Calculated properties

We ran rev-vdW-DF2 on a sheet of CuSnO₂ (P4mm, No. 99) (1L nanosheet) and found that its ΔH_f is -0.90 eV atom⁻¹.
When the (001) face of Ti₂MoSi₆ (C222, No. 21) (19.4 Å thick film) is calculated with DFT (PBEsol), the average DOS within approximately ±0.2 eV of the Fermi level is 0.516 states/eV per atom.
We ran DFT (r2SCAN) on a neutral N interstitial in TiTaAl6 (P4/mmm) (32-atom cell) and found that its maximum host-atom displacement Δr_max is 0.099 Å.
When sulfur incorporated on the phosphorus sublattice (next to 2 Nb and 4 Ta) in ordered Ta₀.₅Nb₀.₅P (Pmm2, No. 25) (S doping level: 6.25%) is calculated with DFT (PBEsol), the cell length a is 3.284 Å, the b-axis lattice constant is 3.310 Å, the unit-cell parameter c is 5.694 Å, the ⟨d_NN⟩ (dopant site, 6-fold coordination) is 2.519 Å and the relative change in volume per atom is -0.243 %.